First-principles data

Task: estimate the r²SCAN result for the magnesium iridium zinc silicide Mg2Ir5ZnSi2 in P4/mbm.
Answer: formation energy -0.55 eV per atom

Q: What does r2SCAN+rVV10 shifted to the HSE06 gap give for Cs2KLuSb2 in Ibam?
A: The theoretical onset above band gap is 0.03 eV, the onset of direct absorption at 10 per μm is 2.49 eV, the direct absorption at 589 nm is 3.3 per μm and the efficiency of an ideal solar cell 0.5 μm thick by direct absorption is 23.1 %.